DFT results

Task: estimate the r²SCAN result for Be1 Cr1 La3 S7 in P63, no. 173.
Answer: net magnetic moment 0.00 μB per atom